Computed values

formula & space group & case & functional & remark & result \\
\hline
GaGePb & R-3m & - & r2SCAN+SOC & - & D(E) averaged from about 0.2 eV below to about 0.2 eV above E_F 0.307 states/eV per atom \\
tetragonal SrAgSi & I-4m2 & - & HSE & - & D(E) averaged from about 0.2 eV below to about 0.2 eV above E_F 0.563 states/eV per atom \\
tetragonal Ca4AuCu & I422 & -1% biaxial strain in the (001) plane & DFT-LDA & - & D(E) averaged from about 0.2 eV below to about 0.2 eV above E_F 0.747 states/eV per atom \\
LaAuGa6 & P4/mmm & +1% biaxial strain in the (100) plane & HSE & - & D(E) averaged from about 0.2 eV below to about 0.2 eV above E_F 0.189 states/eV per atom; E_strained − E_unstrained 1.499 meV per atom; mean in-plane stress σ_∥ (positive = tensile) 1.272 GPa \\
tetragonal HfW2VC4 & P4/mmm & on the lattice of HfTa2VC4 & r²SCAN & - & D(E) averaged from about 0.2 eV below to about 0.2 eV above E_F 0.469 states/eV per atom \\
orthorhombic Au2GeSe2Te & Imm2 & - & r2SCAN+SOC & - & D(E) averaged from about 0.2 eV below to about 0.2 eV above E_F 0.164 states/eV per atom \\
hexagonal FeNiP & P-62m & +5.4% shear strain between [11-20] and [0001] & r2SCAN+rVV10 & - & D(E) averaged from about 0.2 eV below to about 0.2 eV above E_F 0.624 states/eV per atom; near-E_F spin polarization -34.06 %; highest spin magnetic moment among all atomic sites 2.317 μB; E_strained − E_unstrained 9.181 meV per atom; stress in shear 4.995 GPa \\
monoclinic TiTaIr2 & Pm & - & DFT-LDA & - & D(E) averaged from about 0.2 eV below to about 0.2 eV above E_F 0.742 states/eV per atom; average v_F 3.604 10⁵ m/s \\
tetragonal CaGa2Al2 & P4/nmm & - & r2SCAN+SOC & - & D(E) averaged from about 0.2 eV below to about 0.2 eV above E_F 0.197 states/eV per atom \\
tetragonal MoRh2Al & P4/mmm & - & r²SCAN & - & D(E) averaged from about 0.2 eV below to about 0.2 eV above E_F 0.339 states/eV per atom; average v_F 5.722 10⁵ m/s \\
tetragonal ScZrTe & P4/nmm & - & r2SCAN+SOC & - & D(E) averaged from about 0.2 eV below to about 0.2 eV above E_F 0.617 states/eV per atom \\
Pt8AgAu & P2/m & - & DFT-LDA & - & D(E) averaged from about 0.2 eV below to about 0.2 eV above E_F 1.421 states/eV per atom \\
orthorhombic Sc2GaP & Cmcm & - & GGA-PBEsol & - & D(E) averaged from about 0.2 eV below to about 0.2 eV above E_F 0.463 states/eV per atom \\
tetragonal MoPt2 & I4/mmm & on the lattice of TaPt2 & GGA-PBEsol & doubtful: the average over energy may be far from the value at the Fermi level itself, and can even change the other way & D(E) averaged from about 0.2 eV below to about 0.2 eV above E_F 0.809 states/eV per atom \\
TaTiVN3 & P-6 & - & HSE & - & D(E) averaged from about 0.2 eV below to about 0.2 eV above E_F 0.172 states/eV per atom \\
RhAuCu4 & F-43m & - & vdW-DF-cx & - & D(E) averaged from about 0.2 eV below to about 0.2 eV above E_F 0.422 states/eV per atom \\
hexagonal MoSnS2Se2 & P-6m2 & - & HSE06+D3(BJ) & - & D(E) averaged from about 0.2 eV below to about 0.2 eV above E_F 0.183 states/eV per atom \\
tetragonal Mg2YSi2 & P4/mmm & -0.8% biaxial strain in the (001) plane & HSEsol & - & D(E) averaged from about 0.2 eV below to about 0.2 eV above E_F 0.254 states/eV per atom; E_strained − E_unstrained 1.580 meV per atom; mean in-plane stress σ_∥ (positive = tensile) -1.524 GPa \\
hexagonal HfC2 & P6/mmm & on the lattice of HfB2 & rev-vdW-DF2 & - & D(E) averaged from about 0.2 eV below to about 0.2 eV above E_F 0.307 states/eV per atom; average v_F 8.247 10⁵ m/s \\
Sr2PtAl & R3m & -1% uniaxial strain along [11-20] & r²SCAN & - & D(E) averaged from about 0.2 eV below to about 0.2 eV above E_F 0.766 states/eV per atom; average v_F 4.512 10⁵ m/s; E_strained − E_unstrained 0.267 meV per atom; tension-positive uniaxial stress -0.159 GPa \\
Mg2Al & P63/mmc & - & TM & - & D(E) averaged from about 0.2 eV below to about 0.2 eV above E_F 0.421 states/eV per atom \\
tetragonal Ca2La2Ru & P4/mmm & - & HSE & - & D(E) averaged from about 0.2 eV below to about 0.2 eV above E_F 0.657 states/eV per atom \\
tetragonal CaLa2Mg & P4/mmm & on the lattice of CaLa2Zn & WC & - & D(E) averaged from about 0.2 eV below to about 0.2 eV above E_F 1.011 states/eV per atom; average v_F 2.713 10⁵ m/s \\
BaPtZnIn & R3m & -0.75% uniaxial strain along [0001] & r²SCAN & - & D(E) averaged from about 0.2 eV below to about 0.2 eV above E_F 0.447 states/eV per atom; average v_F 5.107 10⁵ m/s; E_strained − E_unstrained 0.351 meV per atom; tension-positive uniaxial stress -0.445 GPa \\
hexagonal Ta2N & P63/mmc & - & HSEsol & - & D(E) averaged from about 0.2 eV below to about 0.2 eV above E_F 0.405 states/eV per atom \\
tetragonal MnCo2Pt & P4/mmm & - & r²SCAN & - & D(E) averaged from about 0.2 eV below to about 0.2 eV above E_F 0.567 states/eV per atom; average v_F 4.802 10⁵ m/s; near-E_F spin polarization -48.35 %; highest spin magnetic moment among all atomic sites 3.843 μB \\
orthorhombic MgRhZn & Amm2 & +1% biaxial strain in the (100) plane & r²SCAN & - & D(E) averaged from about 0.2 eV below to about 0.2 eV above E_F 0.244 states/eV per atom; E_strained − E_unstrained 2.109 meV per atom; mean in-plane stress σ_∥ (positive = tensile) 2.259 GPa \\
PtCoO2 delafossite & - & +2.4% biaxial strain in the (0001) plane & r²SCAN & doubtful: the average over energy may be far from the value at the Fermi level itself, and can even change the other way & D(E) averaged from about 0.2 eV below to about 0.2 eV above E_F 0.097 states/eV per atom \\
eta-AuSn4 & Ccce & -1.6% biaxial strain in the (010) plane & HISS+SOC & - & D(E) averaged from about 0.2 eV below to about 0.2 eV above E_F 0.353 states/eV per atom; mean in-plane stress σ_∥ (positive = tensile) -1.608 GPa \\
tetragonal BaPtSi3 & I4mm & - & GGA-PBEsol & - & D(E) averaged from about 0.2 eV below to about 0.2 eV above E_F 0.321 states/eV per atom \\
trigonal TaMo2S2Se4 & P3m1 & - & vdW-DF3-opt1 & - & D(E) averaged from about 0.2 eV below to about 0.2 eV above E_F 0.463 states/eV per atom \\
trigonal Al3BP3Sb & P3m1 & - & TM & - & D(E) averaged from about 0.2 eV below to about 0.2 eV above E_F 0.151 states/eV per atom \\